Computed values

| compound | symmetry | system | method | remark | result | experiment |
|---|---|---|---|---|---|---|
| orthorhombic Sn2GeSiO8 | Pmmm | - | MACE-MPA-0+D3(BJ) (machine-learned potential) | doubtful: the cell and its end members may not have kept one structure | ΔH_mix relative to Ge3SiO8 (Pmmm) and Sn3SiO8 (Pmmm) -2.367 meV/atom | - |
| monoclinic SnTiSe4 | P2/m | Sb_Sn, substituted fraction x = 1/4 | LDA | - | N(E) within ~0.4 eV of E_F 0.348 states/eV per atom | - |
| Nb2VSn | Ama2 | - | r2SCAN | doubtful: it includes the strain energy of another functional's geometry | ΔH_f -0.2 eV atom⁻¹ | - |
| trigonal InTlN2 | P3m1 | neutral In_Tl (site 2 of 2), 32 atoms/cell | PBEsol | - | average outward relaxation of the first-neighbor shell around the defect -0.072 Å; max. displacement of host atoms 0.085 Å | - |
| tetragonal HgK2O2 | I4/mmm | (100) facet, 5.8 Å slab | MACE-MPA-0+D3(BJ) (machine-learned potential) | - | surface formation energy 0.6 J/m^2 | - |
| zinc-blende AlAs | F-43m | (110) surface, 10.0 Å film | MS2 | - | calculated smallest valence-to-conduction band gap at the same k-point 1.491 eV | bulk AlAs (cubic, F-43m): smallest direct gap 2.95 eV |
| monoclinic ordered NiGe0.5Si0.5 | P21/m | (001) facet, 17.0 Å slab | PBE | doubtful: it includes the strain energy of another functional's geometry | surface formation energy 1.3 J/m^2 | - |
| Al2O3 | R3m | Si substituting for Al (6-fold site), 1 in 14 | PBEsol | - | substitution energy E_sub 4.2 eV | - |